formula, space group, system, functional, remark, result
Pt_i in amorphous Al2O3, -, "charge +1, Fermi level at mid-gap, mean over cells' lowest sites", PBEsol on r2SCAN geometries, not checked against measurements; a learned potential made the glass, solution energy relative to bulk Pt 3.46 eV; E_sol vs. isolated Pt atom -2.95 eV
"H-covered Ru(0001) (θ = 1 ML, fcc sites)", -, "Ga atom (in a molecule with no bond to the surface; bonded to 3 C) of intact adsorbed GaEt3, coverage 0.99 per nm²", RPBE ΔSCF on r2SCAN+rVV10 geometries, "its lab check passed, but had no case like this; its calibration, in a metal, may not carry over; a charge-transfer final state, so the main line may lie higher", Ga 2p3/2 core-level binding energy relative to EF (calibrated against one experimental peak) 1116.16 eV
dissociation step *CH2NH → *CH2 + *NH on the (110) facet of CoSi2 terminated by both Co and Si, -, -, RPBE//rev-vdW-DF2, -, transition-state energy relative to the adsorbed reactant 1.06 eV; energy of the activated complex relative to the reactant in the gas phase -0.26 eV
diamond cubic silicon, "Fd-3m, No. 227", "Te–Se complex (TeSi–SeSi), charge +1, spin 1/2, about C3v symmetry, nucleus: Se with 3 Si at 2.41 to 2.42 Å, part of the defect, 2.41 Å from the atom with the most spin", DFT-HSE06, probably depends on the cell's size; sensitive to the k-mesh, Voronoi spin population of the atom 0.027 electrons; s-orbital spin population in the atom's PAW sphere 0.026 electrons; p-orbital spin population in the atom's PAW sphere -0.007 electrons; d-orbital spin population in the atom's PAW sphere 0.003 electrons
the aqueous cleavage of the Si-Si bond of Si(OH)3-SiH2F (a cluster model of silicon) by HF, -, "3 further explicit waters, etchant at 1 mol/L, associative path", r2SCAN-D4/SMD//B3LYP-D4, this method missed its lab check, "product-complex free energy at 25 °C, referenced to the free reactants -119.2 kJ mol⁻¹"
α-cristobalite SiO2(101) with a single-silanol surface concentration of 4.9 × 10¹⁴ cm⁻², -, "reaction OH* + AcOH → OAc* + H2O (surface group's replacement), 1.63 nm² cell", HSE06-D3(BJ)//r2SCAN+rVV10, not checked against measurements, reactant adsorption energy (negative if bound) -0.95 eV; E_rxn (non-interacting reactants to non-interacting products) -0.05 eV; reaction energy from isolated reactants to adsorbed products (before desorption) -0.47 eV; ΔE_des (gaseous product) 0.43 eV
amorphous Si3N4 with 4.3 F and 4.3 NH per nm², -, "etch step (*N)SiF3 + Cl(g) → *N• + SiClF3(g) (Cl• breaking the last Si-N back bond, from the Si side; once the site has reacted with 2 HF), at a site where one Si atom starts bonded to F at 1.57, F at 1.58, F at 1.58, N at 1.67 Å, 1.16 nm² cell", r2SCAN+rVV10, "this method missed its lab check on barriers; a higher saddle may lie on the way; its edge-sharing tetrahedra may be unusually reactive; one patch of a glass that a learned potential made; one site of one small amorphous model; semilocal DFT tends to lower or remove radicals' barriers; the surface is metastable, as it has a lower form; without the halogen atom's spin-orbit coupling", transition state energy with respect to the separated reactants -0.12 eV
chd* → cyclo[CH2CHCHCHCHCH]* + H* on Mo(110) at a N(CH3)2 precoverage of 3.6 nm⁻², -, "1.12 nm² cell, chd: 1,3-cyclohexadiene", rev-vdW-DF2, "this method missed its lab check on clean surfaces' barriers; the layer rearranges into a higher form than its reference, and a lower one may exist", "transition-state energy relative to the adsorbed reactant 0.23 eV; TS energy shift, covered minus clean surface, gas-referenced 1.49 eV"
adlayer of CHC on Al/Cu-terminated θ-CuAl2(101), -, 1.41 nm² cell, optB88-vdW//rev-vdW-DF2, not checked against measurements; the surface itself rearranges; lies above a mixture of thinner and denser layers in rev-vdW-DF2, "average formation energy per adsorbed species at 7.1 per square nanometre, relative to CH4 and H2 in the gas phase 3.38 eV; average formation energy per adsorbed species at 9.9 per square nanometre, relative to CH4 and H2 in the gas phase 3.59 eV"
wurtzite AlN, P63mc, "Y on Al's site next to a vacancy of N, in its lowest form at each charge", DFT-HSE06, not checked against measurements, "lowest principal elastic dipole moment at charge 0 (positive sign: defect expands the lattice) 9.1 eV; middle principal value of the elastic dipole tensor Pij at q = 0 (positive = expands the crystal) 12.1 eV; P1 in the 0 charge state (elastic dipole principal values ordered P1 ≥ P2 ≥ P3, positive for dilatation of the crystal) 17.0 eV"
NbH2F3 + H2 → NbH3F2 + HF (gas-phase protonolysis), -, -, PW6B95-D3(BJ)//ωB97X-D3(BJ), the same calculation in ωB97M-V missed its lab check on activation energies, activation enthalpy at 298 K relative to the separated reactants on the singlet surface 121.9 kJ mol⁻¹
non-crystalline In–Ga–Zn oxide with [In]:[Ga]:[Zn] = 1:3:6, -, "Ga atom (with a share of the trapped electrons; neighbours O at 1.87, 1.89 and 2.01 Å; nearest metal Zn at 2.66 Å; 1.46 Å from the defect) at an O vacancy with one H 2.3 Å away (charge -1; as H on metal; the missing O was bonded to 1 Ga and 3 Zn; the metals nearest to the vacant site are Ga at 1.5 Å, Zn at 1.7 Å, Zn at 1.7 Å, Zn at 2.6 Å and In at 3.4 Å)", DFT-r2SCAN, "such values missed their lab check; a learned potential made the glass; metals trap two of the electrons, and in HSE06 such forms are almost never as stable as charge +1", ⁷¹Ga C_Q -20.5 MHz; EFG asymmetry parameter η 0.72
clean GaAs(110) surface, -, "reaction PH2C(CH3)3(g) → PHC(CH3)3* + H* (dissociative adsorption; PHC(CH3)3 goes to the Ga atom and H to the As atom) at two bonded surface atoms (bare Ga and bare As), 1.35 nm² cell", r2SCAN+rVV10, not checked against measurements, adsorption energy before reaction (negative if bound) -1.22 eV; reaction energy from separated reactants to product -0.62 eV
"hydroxylated (-111) surface of monoclinic HfO2, bearing 2.3 terminal and 2.3 bridging OH groups per square nanometre", -, "reaction O-SiH2(NEt2)* + H2O → O-SiH2(OH)* + HNEt2 (co-reactant's ligand exchange; following O-H* + SiH2(NEt2)2 → O-SiH2(NEt2)* + HNEt2; the grafted Si is bonded to one O of the surface), 1.31 nm² cell", ωB97M-V//r2SCAN+rVV10, r2SCAN+rVV10 missed its lab check on barriers; a higher saddle may lie on the way; the barrier may be largely the molecule's release from another site, activation energy from the adsorbed state 0.80 eV; ETS relative to separated reactants -0.48 eV; reverse barrier from an intermediate 0.43 eV; effective energy barrier including the desorption step (largest climb from any state to any later state) 0.90 eV
beta-Ga2O3, C2/m, "Ca on Ga's site next to Li on Ga's site, charge 0, spin 1/2, on the Ga site with 4 O at a mean 1.84 Å and the Ga site with 6 O at a mean 2.00 Å, about C1 symmetry, nucleus: Ga with 5 O at 1.87 to 2.04 Å, 3.95 Å from the atom with the most spin", PBEsol on HSE06 geometries, -, e²qQ/h for ⁶⁹Ga 26.0 MHz; Voronoi spin population of the atom 0.001 electrons
C, Fd-3m, "As on C's site next to interstitial C, charge -1, Cs symmetry, further mode above the host's phonon bands: the highest of 3 calculated, largest on a C with 4 C as neighbours", DFT-r2SCAN, "the defect has a further local mode, which wasn't calculated", wave number within the harmonic approximation 2372 cm^-1
gas-phase dissociative electron attachment e⁻ + Nb(O)HEt2 → Nb(O)Et2⁻ (rearranged) + H, -, -, CCSD(T)//ωB97X-D3(BJ), not checked against measurements; some of this molecule's thresholds have a large triples correction; a ground state's spin is unsure, thermochemical onset at 0 K 2.23 eV
non-crystalline In–Ga–Zn oxide with [In]:[Ga]:[Zn] = 1:2:1, -, "O atom (neighbours Ga at 1.85 Å (which has 4 O), Ga at 1.88 Å (4 O), Zn at 2.05 Å (5 O); 2.89 Å from the defect) at an O vacancy with one H 3.7 Å away (charge 0; as H on metal; the missing O was bonded to 1 In and 2 Ga; the metals nearest to the vacant site are In at 1.7 Å, Ga at 1.8 Å, In at 2.7 Å, Ga at 2.8 Å and Ga at 3.2 Å)", LAK on r2SCAN geometries, a learned potential made the glass; it may ionize in a larger cell; this form is never the stable one in HSE06, s-orbital spin population in the atom's PAW sphere 0.011 electrons; p-orbital spin population in the atom's PAW sphere 0.062 electrons
polar o-Hf0.25Zr0.75O2 with 12.5% of the cations replaced by Sc and 3.12% of the O sites left vacant as compensation, -, "stress-free, one quasi-random Zr21Hf7Sc4O62 cell, uniform polarization reversal through the tetragonal structure", DFT-PBEsol, not checked against measurements; probably an upper bound, barrier height for polarization switching 13.8 meV per formula unit
amorphous InGaZnO4 (cooled at 270 K/ps), -, "O atom (neighbours Zn at 1.96 Å (which has 4 O), In at 2.10 Å (4 O), In at 2.24 Å (6 O), In at 2.37 Å (6 O)), defect-free, quenched sample 6, 1 eV broadening, energy scale calibrated to ZnO's measured peak", r2SCAN with a full core hole, such values missed their lab check; a learned potential made the glass, onset energy of the oxygen K-edge NEXAFS spectrum at the 0.25 Mb level 531.58 eV; centre of gravity of the oxygen K-edge X-ray absorption spectrum over 528–548 eV 538.02 eV; energy of the sole O K-edge XANES peak 534.9 eV
a Ga dangling bond (backed by three N) with added O near the interface of SiO2 on the polar faces of GaN, -, "0.7 Å into the GaN from interface 1, the Ga face, (0001), of GaN against SiO2", DFT-HSE06, one site in one model; the passivant also bonds to other atoms; this method missed its lab check, "isotropic 17O hyperfine splitting constant of the atom bearing the most spin density, in the 0 charge state -47.5 MHz"
"As dangling bond on an As–As pair whose other back-bonds go to two Ga, near the Al2O3/As-terminated GaAs(001) interface", -, "1.6 Å into the GaAs from interface 2, the lower As-terminated (001) face of GaAs against Al2O3, total charge 0, reaction: As-H + H′2 → As-H′ + HH′", r2SCAN + harmonic transition-state theory, "one path at one site in one model; an end point may not be fully relaxed; more than one step, with one saddle converged; only H's modes are counted; no tunnelling; not checked against measurements", H/D KIE for the forward step at 125 °C 3.1; H/D KIE for the forward step at 400 °C 2.3
a-InGaO (In:Ga = 1:5), -, "O atom (bonded to 3 Ga; 3.05 Å from the defect) at interstitial H (charge -1; as a hydroxyl; nearest metals Ga at 2.3 Å, Ga at 2.6 Å, In at 2.7 Å, Ga at 2.8 Å and Ga at 3.1 Å)", DFT-r2SCAN, "such values missed their lab check; a learned potential made the glass; metals trap two of the electrons, and in HSE06 such forms are almost never as stable as charge +1", electric quadrupole coupling constant C_Q of the O-17 nucleus 4.87 MHz; EFG asymmetry parameter η 0.36
the reaction SiF2I* → SiF2* + I* on Mo/Si-terminated tetragonal MoSi2(110), -, -, rev-vdW-DF2, "this method missed its lab check; no saddle, and the path may rise further; the top lies below the separated reactants or products", "forward barrier on the proposed reaction coordinate, measured from the adsorbed reactant 0.04 eV"
XeF2 adsorption complex on clean Pd(111), -, "coverage 0.95 per nm², reacted: split into Xe (on Pd) and 2 × F (on Pd), 2 Xe-F bonds opened", r2SCAN+rVV10, this method missed its lab check; other products may be lower, energy change on reactive adsorption of the gas-phase molecule (negative if exothermic) -3.87 eV
bare Rh(111), -, "band of the symmetric C-H stretch of CH3 bonded to Al (one mode per cell) at the reacting site after the step AlMe3 → AlMe2* + Me*, 1.0 nm² cell", rev-vdW-DF2, not checked against measurements; the product may have lower forms, infrared band strength per cell for out-of-plane polarisation 4.6 km/mol
the product complex of the gas-phase ligand exchange In(CH3)3 + TiCl4 → In(CH3)2Cl + Ti(CH3)Cl3, -, singlet, r2SCAN-D4//ωB97X-D3(BJ), not checked against measurements, H − H(separated reactants) at 298 K -63.5 kJ mol⁻¹
"surface-fluorinated bixbyite Y2O3(111), 3.1 bridging F nm⁻²", -, "recoil ejection of O from the surface, kick along the outward normal to the O atom, which has 4 O-Y bonds to the surface and lies 1.78 Å below the highest atom, 1.94 nm² cell at 0 K, one trajectory after a recoil of 12.23 eV", r2SCAN molecular dynamics, -, O restoring force (t = 40.02 fs) 1.25 eV/Å; O restoring force (t = 49.1 fs) 0.97 eV/Å; O restoring force (t = 59.05 fs) 0.63 eV/Å; O restoring force (t = 69.78 fs) 0.46 eV/Å
H2F3⁻-induced splitting of the Si–N bond of the water-solvated silicon nitride cluster Si(NH2)2(OH)-NH2, -, "3 further explicit waters, etchant at 1 mol/L, a second alternative to the lowest path found, associative path", ωB97M-V/C-PCM//B3LYP-D4, this method missed its lab check; ωB97M-V's Si-N barriers are far below those from measured etch rates, Gibbs free energy barrier at 25 °C (largest rise from the reactants or any preceding minimum) 29.8 kJ mol⁻¹
TaN (tantalum mononitride), "P-62m, No. 189", "bound S–vacancy pair, with the vacancy on the N site,, S next to 5 Ta and 2 N, including the vacancy's formation, S taken from H2S with release of H2, removed N referred to the pure element", r2SCAN+rVV10 on rescaled r2SCAN geometries, not checked against measurements, solution energy E_sol excluding zero-point energy 4.37 eV; zero-point-corrected dissolution energy (zero-point term from r²SCAN) 4.32 eV
Ni2Al3, P-3m1, "interstitial Ar, most stable site, Ar next to 4 Al and 1 Ni, host Al/Ni displaced off the lattice sites", DFT-r2SCAN, "rough, from a coarse k-mesh", defect relaxation volume 19.6 Å³
W_i in amorphous GeSe, -, mean over cells' lowest sites, PBEsol on r2SCAN geometries, not checked against measurements; a learned potential made the glass; inside a band, transition level (+6/+4) above Ev -0.31 eV; transition level (+4/+3) above Ev -0.16 eV